CaTc2Ge2 [I4/mmm]; r2SCAN meta-GGA; cell volume per atom 18.4 Å³ per atom
copper gold tantalum selenide Cu₃Au₃Ta₂Se₈ [#21]; HSE06 hybrid DFT; cell volume per atom 26.1 Å³ per atom
bismuth cobalt manganese oxide Bi₂CoMnO₆ [#14]; r2SCAN+U; cell volume per atom 11.8 Å³ per atom
lutetium thorium tin boride Lu₂Th₃Sn₃B [#193]; r2SCAN meta-GGA; cell volume per atom 26.6 Å³ per atom